Within r2SCAN+rVV10, monoclinic NaTl3Te2 [C2/m] is found to have a density ρ of 6.82 g/cc, an energy above the lowest-energy combination of other phases of 68 meV atom⁻¹ and an E_coh of 2.66 eV atom⁻¹. Within DFT-r2SCAN, monoclinic LaVN3 [C2/m] is found to have a r2SCAN-calculated ε_inf of 14.01. Within DFT-r2SCAN, tetragonal Ti3Si2 [P4/mbm] is found to have a G-modulus of 112 GPa and an elastic modulus (E) of 270 GPa. Within rev-vdW-DF2, tetragonal CuIn2PS2 [I-4m2] is found to have a magnetic moment of 0.0 μB per atom.